Simulation summary

r2SCAN predicts that lanthanum magnesium iridium phosphide (La2MgIr3P4) (P-4m2) has a D(E_F) of 0.33 per eV per atom. r2SCAN predicts that NiRh2Ir intermetallic (P4mm) has a D(E_F) of 1.04 per eV per atom. r2SCAN gives Ti2Pd4Cu3 intermetallic (C2/m) a D(E_F) of 0.56 per eV per atom. r2SCAN predicts that LaY2Pt4 intermetallic (Immm) has a D(E_F) of 0.55 per eV per atom. r2SCAN predicts that Ti2Nb intermetallic (P2_1/m) has a D(E_F) of 1.17 per eV per atom. r2SCAN predicts that Mg2AgAl3 intermetallic (R-3m) has a D(E_F) of 0.38 per eV per atom. r2SCAN+rVV10 predicts that SrBi5 (Cmmm) has a D(E_F) of 0.48 per eV per atom. r2SCAN gives ZrPt4Al3 intermetallic (R-3m) a D(E_F) of 0.30 per eV per atom.